| Crystal | Space group | Theory | Interband ε2 (0.5 eV) | Interband ε2 (0.75 eV) | Interband ε2 (1 eV) | Interband ε2 (1.25 eV) | Interband ε2 (1.5 eV) | Interband ε2 (2 eV) |
|---|---|---|---|---|---|---|---|---|
| Y4NiRh | C2/c, No. 15 | r2SCAN | 82 | 43 | 32 | 24 | 18 | 14 |
| La2Zn2Sn | P4/mbm | r2SCAN | 66 | 39 | 33 | 29 | 31 | 26 |